DFT results

* tetragonal SrIr₂P₂ (strontium iridium phosphide) (space group I4/mmm), -1.5% uniaxial strain along [110]: HSE volume 18.3 Å³ per atom
* MnV5B8 (space group C2): PET-OMat-S (machine-learned potential) volume 8.4 Å³ per atom
* monoclinic Cd1 Hg1 Pb1 S4 Zn1 (space group Cm): r²SCAN volume 25.4 Å³ per atom
* orthorhombic Sr₂Al₂O₅ (strontium aluminum oxide) (space group Immm): MACE-MPA-0 (machine-learned potential) volume 20.3 Å³ per atom
* trigonal As1 Cd6 Cs3 P5 Rb3 (space group P31m): GGA-PBEsol volume 30.8 Å³ per atom
* orthorhombic C2 Si3 (space group Imma), at 4.5 GPa: GFN1-xTB (tight binding) (remark: doubtful: it relaxed to a cell whose proportions differ from the given one's by over 8%) volume 13.2 Å³ per atom
* monoclinic Pd-Sn compound Pd₈Sn₃ (space group C2/m): SevenNet-0 (machine-learned potential) (remark: doubtful: it relaxed to a cell whose proportions differ from the given one's by over 8%) volume 16.8 Å³ per atom
* In3Ag2Co2Sb3 (space group P3m1): HSE12s volume 21.4 Å³ per atom